Computed values

According to PBEsol, orthorhombic scandium indium aluminum nitride (ScInAlN3) (Imm2) (under uniaxial strain of +2.4% in the [001] direction) has a maximum first-shell bond length around scandium of 2.335 angstrom and an average transverse strain of -0.542 %. At the PBEsol level, monoclinic scandium indium nitride (Sc5InN6) (C2/m) (biaxially strained by +2% in the (001) plane) shows a maximum first-shell bond length around scandium of 2.312 angstrom and an out-of-plane strain ε_⊥ for the (001) orientation of -1.210 %. At the PBEsol level, monoclinic ScInSi2O7 (C2) (biaxially strained by -2% in the (001) plane) shows a maximum first-shell bond length around scandium of 2.136 angstrom and an out-of-plane strain ε_⊥ for the (001) orientation of 2.180 %. According to PBEsol, monoclinic yttrium scandium aluminum nitride (Y6ScAlN8) (P2/m) (under uniaxial strain of +0.5% in the [100] direction) has a maximum first-shell bond length around scandium of 2.329 angstrom and an average transverse strain of -0.115 %. At the r²SCAN level, monoclinic indium scandium aluminum nitride (In2ScAlN4) (Cm) (under uniaxial strain of +2% in the [100] direction) shows a maximum first-shell bond length around scandium of 2.173 angstrom and an average transverse strain of -0.612 %. According to PBE, AlSc2N3 (Immm) (+0.5% uniaxial strain along [001]) has a maximum first-shell bond length around scandium of 2.265 angstrom and an average transverse strain of -0.100 %. According to PBE, monoclinic scandium aluminum nitride (Sc3AlN4) (Pm) (biaxially strained by -1% in the (010) plane) has a maximum first-shell bond length around scandium of 2.295 angstrom and an out-of-plane strain ε_⊥ for the (010) orientation of 1.176 %. According to PBE, monoclinic YScSi2O7 (C2) (biaxially strained by +1% in the (001) plane) has a maximum first-shell bond length around scandium of 2.161 angstrom and an out-of-plane strain ε_⊥ for the (001) orientation of -1.036 %. According to PBEsol, monoclinic scandium indium gallium nitride (Sc2InGa3N6) (Pm) (biaxially strained by -1.5% in the (010) plane) has a maximum first-shell bond length around scandium of 2.247 angstrom and an out-of-plane strain ε_⊥ for the (010) orientation of 0.920 %. According to PBE, monoclinic yttrium scandium indium nitride (Y2ScInN4) (Cm) (under uniaxial strain of -2.25% in the [100] direction) has a maximum first-shell bond length around scandium of 2.379 angstrom and an average transverse strain of 0.516 %. At the PBE level, monoclinic Sc2In2AlGaN6 (Pm) (biaxially strained by -1% in the (010) plane) shows a maximum first-shell bond length around scandium of 2.335 angstrom and an out-of-plane strain ε_⊥ for the (010) orientation of 0.548 %. According to r2SCAN+D3(BJ), orthorhombic ScHO2 (Cmc21) (at 4 gigapascals) has a maximum first-shell bond length around scandium of 2.146 angstrom and a change in cell volume of -4.321 %. According to r²SCAN, monoclinic scandium orthotantalate (Pc) (biaxially strained by -2% in the (010) plane) has a maximum first-shell bond length around scandium of 2.214 angstrom and an out-of-plane strain ε_⊥ for the (010) orientation of 1.390 %. According to PBE, Sc4InAlN6 (C2/m) (+1% uniaxial strain along [001]) has a maximum first-shell bond length around scandium of 2.341 angstrom and an average transverse strain of -0.208 %. At the PBEsol level, monoclinic lutetium scandium tantalum oxide (LuScTa2O8) (P2) (biaxially strained by -2.25% in the (001) plane) shows a maximum first-shell bond length around scandium of 2.140 angstrom and an out-of-plane strain ε_⊥ for the (001) orientation of 1.693 %. According to PBEsol, monoclinic scandium orthoaluminate (C2/m) (biaxially strained by +4.5% in the (001) plane) has a maximum first-shell bond length around scandium of 2.272 angstrom and an out-of-plane strain ε_⊥ for the (001) orientation of -2.389 %. According to PBEsol, monoclinic Cu2Sc2S3Se (C2) (at 0.5 gigapascals) has a maximum first-shell bond length around scandium of 2.558 angstrom and a change in cell volume of -0.669 %. At the PBE level, monoclinic scandium aluminum nitride (ScAl2N3) (Cm) (under uniaxial strain of -1.2% in the [100] direction) shows a maximum first-shell bond length around scandium of 2.138 angstrom and an average transverse strain of 0.336 %. According to PBEsol, monoclinic scandium indium nitride (Sc4InN5) (C2/m) (under uniaxial strain of +2% in the [100] direction) has a maximum first-shell bond length around scandium of 2.273 angstrom and an average transverse strain of -0.384 %. According to PBE, La2ScAl3O9 (Cmmm) (at 8 GPa) has a maximum first-shell bond length around scandium of 2.635 angstrom and a change in cell volume of -3.726 %. According to PBEsol, monoclinic yttrium scandium aluminum nitride (YSc2AlN4) (C2) (biaxially strained by +1.5% in the (100) plane) has a maximum first-shell bond length around scandium of 2.358 angstrom and an out-of-plane strain ε_⊥ for the (100) orientation of -0.706 %. At the PBE level, monoclinic scandium gallium nitride (ScGaN2) (C2/m) (biaxially strained by +3% in the (001) plane) shows a maximum first-shell bond length around scandium of 2.285 angstrom and an out-of-plane strain ε_⊥ for the (001) orientation of -2.404 %. According to r²SCAN, YSc2In2N5 (Imm2) (+1% biaxial strain in the (001) plane) has a maximum first-shell bond length around scandium of 2.364 angstrom and an out-of-plane strain ε_⊥ for the (001) orientation of -0.521 %. At the r²SCAN level, monoclinic yttrium scandium aluminum nitride (Y2ScAlN4) (P2/m) (at 4 gigapascals) shows a maximum first-shell bond length around scandium of 2.267 angstrom and a change in cell volume of -2.005 %. At the PBEsol level, monoclinic scandium gallium aluminum nitride (Sc2GaAl3N6) (Cm) (under uniaxial strain of +1% in the [100] direction) shows a maximum first-shell bond length around scandium of 2.259 angstrom and an average transverse strain of -0.249 %. According to PBE, orthorhombic scandium titanium nitride (ScTiN2) (Pmmn) (under uniaxial strain of -2% in the [010] direction) has a maximum first-shell bond length around scandium of 2.259 angstrom and an average transverse strain of 0.394 %. At the r²SCAN level, Sc2Al3B3N8 (Pm) (at 2 GPa) shows a maximum first-shell bond length around scandium of 2.274 angstrom and a change in cell volume of -0.941 %. At the PBE level, monoclinic potassium scandium cadmium fluoride (KScCd2F8) (Cm) (under uniaxial strain of +0.75% in the [010] direction) shows a maximum first-shell bond length around scandium of 2.093 angstrom. According to PBEsol, ScIn2GaN4 (Cm) (-1.5% biaxial strain in the (001) plane) has a maximum first-shell bond length around scandium of 2.123 angstrom and an out-of-plane strain ε_⊥ for the (001) orientation of 1.452 %. According to PBE, orthorhombic scandium lead sulfide (Sc2PbS4) (Pnma) (under uniaxial strain of +2% in the [001] direction) has a maximum first-shell bond length around scandium of 2.662 angstrom and an average transverse strain of -0.654 %. According to PBEsol, orthorhombic scandium indium aluminum nitride (Sc2InAlN4) (Pmmm) (at 20 gigapascals) has a maximum first-shell bond length around scandium of 2.178 angstrom and a change in cell volume of -7.748 %. According to PBE, orthorhombic scandium lead niobium oxide (ScPb2NbO6) (Pmm2) (biaxially strained by -3% in the (010) plane) has a maximum first-shell bond length around scandium of 2.194 angstrom and an out-of-plane strain ε_⊥ for the (010) orientation of 2.199 %.